Simulation summary

[optB88-vdW] monoclinic Ba4Sr3MgSi4 in Pm, no. 6 (remark: doubtful: it includes the strain energy of another functional's geometry): excess enthalpy over a mechanical mixture of Pnma BaSrSi and Pnma BaMgSi = 14.11 meV atom⁻¹